DFT results

Calculations on Hf3Cu5 (P4/mmm, #123) with r²SCAN yield a density of states N(E) averaged over approximately E_F ± 0.4 eV of 0.534 states/eV per atom. Calculations on Cd5SSe4 (I-4m2, #119) with PET-MAD-S 1.6 (machine-learned potential) yield an elastic stiffness coefficient c44 of 22.27 GPa, a Poisson's ratio (Voigt–Reuss–Hill average) of 0.362, a longitudinal acoustic velocity (polycrystalline average) of 3.630 km/s, a polycrystalline transverse sound velocity of 1.689 km/s and a θ_D^el of 186.3 K. Calculations on the neutral point defect Vac_Nb (site 3 of 5) in Ta2Nb9 (C2/m, #12) (supercell size: 33 atoms, chemical potential limit: Nb-rich) with r²SCAN yield an E_f of 3.0 eV. With rev-vdW-DF2, we obtain for the neutral point defect Te_Sn (next to 6 Te) in HfSnS2Te2 (P3m1, #156) (calculated in a cell of 36 atoms) a density of states N(E) averaged over approximately E_F ± 0.4 eV of 0.312 states/eV per atom. Calculations on CoNi5(101) (P4/mmm, #123) (11.9 Å thick film) with r²SCAN yield a vacuum work function of 4.5 eV. Calculations on RhAu3Cu4 (C2/m, #12) with N12 (remark: doubtful: it includes the strain energy of another functional's geometry) yield a formation energy per atom of 0.0 eV atom⁻¹. Calculations on Ba2MgAg3Sn4 (P-4m2, #115) with HSE06 yield a density of states N(E) averaged over approximately E_F ± 0.4 eV of 0.366 states/eV per atom. Calculations on La2Ir2Cu(100) (Immm, #71) (8.6 Å thick film) with BEEF-vdW yield a vacuum work function of 3.2 eV.